CrNi in P4/mmm, No. 123; r2SCAN; μ_0M_s: 0.094 T; spin polarisation at the Fermi level: 9 %
Ti₂Zn₃In₃ in Pmmm, No. 47; r2SCAN; plasma energy: 4.47 eV; √⟨v_F²⟩: 6.20 ×10⁵ m/s; λ × ρ_0: 16.5 ×10⁻¹⁶ Ω m²; ħω_p,min: 4.27 eV; largest principal plasma frequency: 4.61 eV; product of bulk resistivity and mean free path (ρ_0λ) along the optimal axis: 14.8 ×10⁻¹⁶ Ω m²
La2Pd9Sb3 in Cmcm; r2SCAN; principal EFG component V_zz at the La site: 4.94 ×10²¹ V/m²; η of the EFG at La: 0.28; magnitude of e²qQ/h at the La site: 24.6 MHz; max. NQR freq. (La): 5.23 MHz
BaSr₂VF₈ in P2/m, No. 10; r2SCAN+U; mean Bader basin volume V_Bader of Ba: 23.5 Å3; mean Bader basin volume V_Bader of Sr: 16.6 Å3; mean Bader basin volume V_Bader of V: 11.4 Å3; mean Bader basin volume V_Bader of F: 15.2 Å3
HfSbAs in P4/nmm, No. 129; r2SCAN; mean atoms-in-molecules (AIM) charge on Hf: 1.59 e; mean atoms-in-molecules (AIM) charge on Sb: -0.91 e; mean atoms-in-molecules (AIM) charge on As: -0.69 e
CuZnGa in Pnma, No. 62; r2SCAN; plasma energy: 7.22 eV; √⟨v_F²⟩: 10.4 ×10⁵ m/s; λ × ρ_0: 10.2 ×10⁻¹⁶ Ω m²; ħω_p,min: 6.52 eV; largest principal plasma frequency: 8.06 eV; product of bulk resistivity and mean free path (ρ_0λ) along the optimal axis: 8.39 ×10⁻¹⁶ Ω m²
Cs₂UBr₅F in Cm, No. 8; r2SCAN+U; effective density of states for holes at T = 300 K: 3.7e+20 cm⁻³; VB1–VB2 splitting in the spin channel of the VBM: 0.05 eV; energy offset to the valence-band maximum of the other spin channel: 1.08 eV
AgMnVCl₆ in P3̄1c, No. 163; r2SCAN+U; spin splitting between the valence band edges: 0.51 eV; onset of opposite-spin states above the bottom of the conduction band: 1.32 eV
Lu4Zr3O12 in P-1; r2SCAN; bulk elastic modulus: 181 GPa
Cs-I; r2SCAN; bulk elastic modulus: 2 GPa; vs measured: bulk modulus = 2 GPa (measurement temperature between 1 and 300 K)
NaPu₃Br₈ in R3̄m, No. 166; r2SCAN+rVV10; minimum Na–Br interatomic distance: 2.95 angstrom; minimum Pu–Br interatomic distance: 2.96 angstrom
C14H4N2O8Pb2 in C2/c; r2SCAN+rVV10 shifted to the HSE06 gap; refractive index n at 20° from [100] (λ = 589 nm): 1.79; refractive index for 589 nm light polarised parallel to the b-axis: 2.00; index of refraction at 589 nm for light polarized 35° from the c-axis: 2.15